1. CsBr2 in I4/mmm, (110) surface, 10.3 Å film: DFT (r2SCAN) conduction band minimum below the vacuum level 3.60 eV
2. MgZnO₂ in P4/nmm, (100) surface, film 9.0 angstroms in thickness: HISS conduction band minimum below the vacuum level 2.82 eV
3. CsMnBiCl₆ in P312, (112̄0) surface, film 10.2 angstroms in thickness: DFT (r2SCAN) conduction band minimum below the vacuum level 3.48 eV
4. SnO2 in Pnma, (001) surface, 11.3 Å film: DFT-PBEsol conduction band minimum below the vacuum level 6.68 eV [observed: SnO2 (P42/mnm): electron affinity 4.8 eV]
5. MgCd₃SeTe₃ in P3m1, (112̄0) surface, film 4.5 angstroms in thickness: DFT (r2SCAN) conduction band minimum below the vacuum level 3.22 eV
6. CsClF₂ in C2/m, (100) surface, film 12.5 angstroms in thickness: PBEsol+D3 conduction band minimum below the vacuum level 3.17 eV
7. Ag₂CdGeSe₃Te in Cm, (010) surface, film 8.4 angstroms in thickness: GAM conduction band minimum below the vacuum level 4.38 eV
8. LaCuO₃ in Pbcm, (100) surface, film 8.0 angstroms in thickness: DFT-PBEsol conduction band minimum below the vacuum level 4.33 eV
9. HfTiSe4 in Imma, (110) surface, 5.2 Å film: DFT (r2SCAN) conduction band minimum below the vacuum level 4.80 eV
10. YScIn₂N₄ in I4̄m2, (100) surface, film 9.4 angstroms in thickness: hybrid DFT (HSE06) conduction band minimum below the vacuum level 2.49 eV
11. MgVO₃ in Cmcm, (110) surface, film 14.0 angstroms in thickness: DFT (LDA) conduction band minimum below the vacuum level 3.84 eV
12. Zn2SnO4 in Cmmm, (110) surface, 4.8 Å film: hybrid DFT (HSE06) conduction band minimum below the vacuum level 3.75 eV [observed: Zn2SnO4 (Fd-3m): electron affinity 4.33 eV]